Simulation summary

formula; case; method; remark; transition-state level, with the zero of energy at the separated reactants [eV]; activation energy from the adsorbed state [eV]; ΔETS, inhibited minus uninhibited surface, each at its best site [eV]
amorphous SiO2 with 4.1 OH per nm²; "reaction O-H* + Ta(NMe2)5 → O-Ta(NMe2)4* + HNMe2 (Ta(NMe2)5 = pentakis(dimethylamido)tantalum) at a full inhibitor layer of (dimethylamino)trimethylsilane (bound by SiMe3(NMe2) + H* → SiC3H9* + C2H7N; 2.8 per nm²), 1.45 nm² cell"; r2SCAN+rVV10; "not checked against measurements; a higher saddle may lie on the way; one patch of a glass that a learned potential made; the slab has a lower form"; 2.43; 3.09; 3.65